First-principles data

formula; symmetry; method; Frohlich constant for electrons; binding energy of the electron polaron [meV]; polaron mass for electrons [m0]; mean longitudinal optical phonon energy [meV]
orthorhombic KCdF3; Pnma; r²SCAN; 4.57; 175; 1.6; 36